Calculated properties

Task: estimate the RPA on RPBE's orbitals, for r2SCAN's lowest face result for MgS [F-43m].
Answer: surface energy γ (RPA) 0.72 J m⁻²

Task: estimate the RPA on RPBE's orbitals, for r2SCAN's lowest face result for Nb<sub>3</sub>TiC<sub>4</sub> [Cmmm].
Answer: surface energy γ (RPA) 1.87 J m⁻²

Q: What does RPA on RPBE's orbitals, for r2SCAN+rVV10's lowest face give for InGaO2 [R-3m]?
A: The surface energy γ (RPA) is 0.66 J m⁻².

Task: estimate the RPA on RPBE's orbitals, for r2SCAN's lowest face result for Al<sub>2</sub>Ru<sub>2</sub>LaB [P4/mmm].
Answer: surface energy γ (RPA) 1.62 J m⁻²

Task: estimate the RPA on RPBE's orbitals, for r2SCAN+rVV10's lowest face result for Pb<sub>2</sub>NbTi<sub>3</sub>C<sub>2</sub> [P3m1].
Answer: surface energy γ (RPA) 1.55 J m⁻²

Task: estimate the RPA on RPBE's orbitals, for r2SCAN's lowest face result for LiZnP [F-43m].
Answer: surface energy γ (RPA) 0.74 J m⁻²

Q: What does RPA on RPBE's orbitals, for r2SCAN's lowest face give for anti-CdI2-type Ti2O [P-3m1]?
A: The surface energy γ (RPA) is 1.89 J m⁻².

Task: estimate the RPA on RPBE's orbitals, for r2SCAN's lowest face result for hexagonal GaN.
Answer: surface energy γ (RPA) 1.99 J m⁻²

Task: estimate the RPA on RPBE's orbitals, for r2SCAN+rVV10's lowest face result for Ti<sub>3</sub>MgN<sub>4</sub> [Pm-3m].
Answer: surface energy γ (RPA) 1.51 J m⁻²

Task: estimate the RPA on RPBE's orbitals, for r2SCAN's lowest face result for HfSrSb<sub>2</sub> [R-3m].
Answer: surface energy γ (RPA) 0.58 J m⁻²

Task: estimate the RPA on RPBE's orbitals, for r2SCAN+rVV10's lowest face result for TiNa<sub>2</sub>TeO<sub>6</sub> [R3].
Answer: surface energy γ (RPA) 0.45 J m⁻²

Q: What does RPA on RPBE's orbitals, for r2SCAN+rVV10's lowest face give for CdWN2 [P63mc]?
A: The surface energy γ (RPA) is 1.09 J m⁻².

Q: What does RPA on RPBE's orbitals, for r2SCAN's lowest face give for HfNb3C4 [Pm-3m]?
A: The surface energy γ (RPA) is 1.93 J m⁻².

Task: estimate the RPA on RPBE's orbitals, for r2SCAN+rVV10's lowest face result for K2NiF4-type Ca<sub>2</sub>GeO<sub>4</sub>.
Answer: surface energy γ (RPA) 1.04 J m⁻²

Q: What does RPA on RPBE's orbitals, for r2SCAN's lowest face give for Th2Cu2Tl [Cmmm]?
A: The surface energy γ (RPA) is 1.27 J m⁻².

Task: estimate the RPA on RPBE's orbitals, for r2SCAN+rVV10's lowest face result for Y2SnSb [Cmcm].
Answer: surface energy γ (RPA) 0.79 J m⁻²

Q: What does RPA on RPBE's orbitals, for r2SCAN's lowest face give for CdPt [P4/mmm]?
A: The surface energy γ (RPA) is 1.45 J m⁻².

Q: What does RPA on RPBE's orbitals, for r2SCAN's lowest face give for CeLi<sub>2</sub>P<sub>2</sub> [P-3m1]?
A: The surface energy γ (RPA) is 0.53 J m⁻².

Task: estimate the RPA on RPBE's orbitals, for r2SCAN+rVV10's lowest face result for CsCl-type ZnLa [Pm-3m].
Answer: surface energy γ (RPA) 1.00 J m⁻²

Task: estimate the RPA on RPBE's orbitals, for r2SCAN's lowest face result for CdAg [Pm-3m].
Answer: surface energy γ (RPA) 1.08 J m⁻²

Task: estimate the RPA on RPBE's orbitals, for r2SCAN+rVV10's lowest face result for Ga<sub>2</sub>ZnTi [P4/mmm].
Answer: surface energy γ (RPA) 1.39 J m⁻²

Task: estimate the RPA on RPBE's orbitals, for r2SCAN's lowest face result for Bi<sub>2</sub>LuO<sub>4</sub>I [P4/mmm].
Answer: surface energy γ (RPA) 0.40 J m⁻²